Computed values

We ran DFT (PBEsol) on ordered BeHg$_{0.5}$Zn$_{0.5}$Te$_2$ [P3m1] and found that its hole effective mass m$_h$* harmonically averaged over directions is 0.244 mₑ, its G$_H$ is 24.38 GPa, its polycrystalline Young's modulus (Hill) is 63.07 GPa, its elastic tensor component C$_{11}$ is 80.83 GPa and its elastic tensor component C$_{12}$ is 32.77 GPa.
When Cs2TeI4 [I4/mmm] is calculated with TASK (remark: doubtful), the hole effective mass m$_h$* harmonically averaged over directions is 7.673 mₑ.
When CsPbSe3 [P-1] is calculated with DFT (PBEsol) (remark: doubtful), the hole effective mass m$_h$* harmonically averaged over directions is 0.375 mₑ.
We ran N12 on YAlCO [R-3m] and found that its hole effective mass m$_h$* harmonically averaged over directions is 0.390 mₑ.
When a nanosheet of ordered MoSe$_{1.5}$Te$_{0.5}$ [C2/m] (thickness 1 layer) is calculated with optB88-vdW, the hole effective mass m$_h$* harmonically averaged over directions is 0.725 mₑ.
When a nanosheet of CoI$_3$ [R-3] (number of layers: 3) is calculated with r2SCAN meta-GGA, the hole effective mass m$_h$* harmonically averaged over directions is 0.669 mₑ.
When SrCuCo2F8 [Cmmm, orthorhombic] is calculated with r2SCAN meta-GGA (remark: doubtful), the hole effective mass m$_h$* harmonically averaged over directions is 9.102 mₑ.
We ran r2SCAN meta-GGA on KSrBr3 [Cmcm] and found that its hole effective mass m$_h$* harmonically averaged over directions is 1.383 mₑ.
When a nanosheet of ordered InTe$_{0.5}$S$_{0.5}$ [R3m] (number of layers: 2) is calculated with rVV10, the hole effective mass m$_h$* harmonically averaged over directions is 0.251 mₑ.
We ran rev-vdW-DF2 on Li$_2$H$_6$S$_3$O [Cm] (remark: doubtful) and found that its hole effective mass m$_h$* harmonically averaged over directions is 2.017 mₑ.
We ran rSCAN on antimony oxysulfide [Cmc2$_1$] and found that its hole effective mass m$_h$* harmonically averaged over directions is 0.449 mₑ.
We ran DFT-LDA on ordered Hf$_{0.5}$Zr$_{0.5}$SnS$_4$ [I-4m2] and found that its hole effective mass m$_h$* harmonically averaged over directions is 1.478 mₑ.
We ran r²SCAN+rVV10 on Cs$_4$Co$_2$SeS$_3$F$_2$ [Cm] (remark: doubtful) and found that its hole effective mass m$_h$* harmonically averaged over directions is 2.016 mₑ.
We ran r²SCAN+D4 on AgBi$_2$O$_3$F [P2$_1$/m] and found that its hole effective mass m$_h$* harmonically averaged over directions is 1.064 mₑ.
When ordered Mg$_{0.2}$Zn$_{0.8}$S$_{0.8}$Se$_{0.2}$ [Imm2] is calculated with DFT (PBEsol), the hole effective mass m$_h$* harmonically averaged over directions is 0.435 mₑ, the G$_H$ is 28.77 GPa, the polycrystalline Young's modulus (Hill) is 76.07 GPa, the Hill-averaged Poisson ratio is 0.322 and the longitudinal acoustic velocity (polycrystalline average) is 5.232 km s⁻¹.
When La$_5$Lu$_3$Si$_8$O$_{28}$ [P1] is calculated with r²SCAN+D3(BJ)-ATM, the hole effective mass m$_h$* harmonically averaged over directions is 4.996 mₑ.
We ran r²SCAN+D3(BJ)-ATM on CaYO$_2$Cl [C2/m] (remark: doubtful) and found that its hole effective mass m$_h$* harmonically averaged over directions is 1.795 mₑ.
In experiments on MnSO4 (Cmcm), the ordered moment is 4.8 μB (orthorhombic, for Mn, 4.2 K). When MnSO4 [Cmcm] is calculated with mBJ, the hole effective mass m$_h$* harmonically averaged over directions is 1.721 mₑ and the largest local spin magnetic moment μ$_{spin}$ is 4.628 μB.
We ran r²SCAN+D3(BJ)-ATM on Lu2Zr2O7 [C2/m] and found that its hole effective mass m$_h$* harmonically averaged over directions is 2.059 mₑ.
When Mg3Sn5O8 [Cmm2] is calculated with r²SCAN+D3(BJ), the hole effective mass m$_h$* harmonically averaged over directions is 0.541 mₑ.
When Ga$_6$PAs$_5$ [C2] is calculated with MS0, the hole effective mass m$_h$* harmonically averaged over directions is 0.126 mₑ.
We ran MS-PBEl on K2PtSe2 [C2/m] and found that its hole effective mass m$_h$* harmonically averaged over directions is 1.754 mₑ.
We ran r²SCAN+D3(BJ)-ATM on CsRbHg3Sn2S8 [P1] (remark: doubtful) and found that its hole effective mass m$_h$* harmonically averaged over directions is 1.264 mₑ.
When CaNb2O6 [C2/m] is calculated with DFT (PBEsol) (remark: doubtful), the hole effective mass m$_h$* harmonically averaged over directions is 1.392 mₑ.
When ordered Sr$_3$As$_{1.5}$P$_{0.5}$ [Cm] is calculated with DFT (PBEsol), the hole effective mass m$_h$* harmonically averaged over directions is 0.283 mₑ and the excess enthalpy over a mechanical mixture of P-3m1 Sr$_3$P$_2$ and P-3m1 Sr$_3$As$_2$ is 2.027 meV atom⁻¹.
We ran HSE06 hybrid DFT on RaS2 [C2/c] and found that its hole effective mass m$_h$* harmonically averaged over directions is 1.453 mₑ.
When Sr$_2$Ca$_2$SbBiO [I4mm] is calculated with r2SCAN meta-GGA, the hole effective mass m$_h$* harmonically averaged over directions is 0.274 mₑ.
When Pb$_4$CdS$_2$Se$_3$ [Cm] is calculated with GAM, the hole effective mass m$_h$* harmonically averaged over directions is 0.250 mₑ.
When NaCuZnSnS4 [I-4] is calculated with DFT (PBEsol), the hole effective mass m$_h$* harmonically averaged over directions is 0.402 mₑ, the G$_H$ is 18.41 GPa, the polycrystalline Young's modulus (Hill) is 49.94 GPa, the excess enthalpy over a mechanical mixture of I-42m Na$_2$ZnSnS$_4$ and I-42m Cu$_2$ZnSnS$_4$ is 29.41 meV atom⁻¹, the Hill-averaged Poisson ratio is 0.356 and the longitudinal acoustic velocity (polycrystalline average) is 4.651 km s⁻¹.
We ran DFT (PBEsol) on RbCdInI$_4$Br$_2$ [C2] (remark: doubtful) and found that its hole effective mass m$_h$* harmonically averaged over directions is 1.938 mₑ.
When a nanosheet of Cu$_2$MoSe$_4$ [I-42m] (number of layers: 2) is calculated with DFT-LDA, the hole effective mass m$_h$* harmonically averaged over directions is 0.555 mₑ.
We ran rVV10 on a nanosheet of CaSn$_2$Br$_6$ [C2/m] (number of layers: 3) (remark: doubtful) and found that its hole effective mass m$_h$* harmonically averaged over directions is 1.412 mₑ.